Task: estimate the r²SCAN result for a neutral vacant magnesium site (Va_Mg) in MgAuF₅ in #2 (28-atom cell, from the pure elements).
Answer: defect formation enthalpy ΔH_f 13.00 eV

Q: What does r²SCAN give for a neutral vacant zirconium site (Va_Zr) in LaZr₂Ir₂ in #139 (25-atom cell, from the pure elements)?
A: The defect formation enthalpy ΔH_f is 3.39 eV.

Q: What does MACE-MPA-0 (machine-learned potential) give for a neutral Sr vacancy in Sr2RuGaN in P4/mmm (30-atom cell, from the pure elements)?
A: The defect formation enthalpy ΔH_f is 0.27 eV.

Q: What does PET-OMAD-S (machine-learned potential) give for a neutral vacant tellurium site (Va_Te) (next to 1 Cd and 3 Mg) in MgCd₅S₄Te₂ in #156 (36-atom cell, from the pure elements)?
A: The defect formation enthalpy ΔH_f is 2.34 eV.

Q: What does EAM (force field) give for the neutral vacancy (Va_Ru) (site 2 of 2) in ruthenium in #166 (36-atom cell, from the pure elements)?
A: The defect formation enthalpy ΔH_f is 1.85 eV.

Q: What does SOGGA give for a neutral vacant aluminum site (Va_Al) (next to 8 Al, 2 Mo and 2 Ta) in TaNbMoAl₉ in #42 (36-atom cell, from the pure elements) (remark: doubtful: it includes the strain energy of another functional's geometry)?
A: The defect formation enthalpy ΔH_f is 1.60 eV.

Task: estimate the r²SCAN result for a neutral vacant zirconium site (Va_Zr) (next to 6 N) in Zr₈In₂C₃N₃ in #164 (48-atom cell, from the pure elements).
Answer: defect formation enthalpy ΔH_f 3.65 eV

Q: What does LDA give for a neutral vacant calcium site (Va_Ca) (4-fold site) in Ca₃TaN₃ in #63 (28-atom cell, from the pure elements) (remark: doubtful: it includes the strain energy of another functional's geometry)?
A: The defect formation enthalpy ΔH_f is 4.65 eV.

Q: What does r²SCAN give for a neutral Nb vacancy (site 2 of 2) in Nb2WVS8 in Pmm2 (24-atom cell, from the pure elements) (remark: doubtful: it includes the strain energy of another functional's geometry)?
A: The defect formation enthalpy ΔH_f is 5.02 eV.

Task: estimate the PET-OMat-S (machine-learned potential) result for a neutral vacant silver site (Va_Ag) in TaAgS₂ in #194 (32-atom cell, from the pure elements).
Answer: defect formation enthalpy ΔH_f -0.08 eV

Task: estimate the MS-B86bl result for a neutral gallium self-interstitial (Gaᵢ) in ScRhGaAl₄ in #123 (28-atom cell, from the pure elements) (remark: doubtful: it includes the strain energy of another functional's geometry).
Answer: defect formation enthalpy ΔH_f 1.63 eV

Q: What does LDA give for a neutral sulfur self-interstitial (Sᵢ) in MnSnIn₄S₈ in #160 (28-atom cell, from the pure elements) (remark: not the ground state; doubtful: it includes the strain energy of another functional's geometry)?
A: The defect formation enthalpy ΔH_f is 0.33 eV.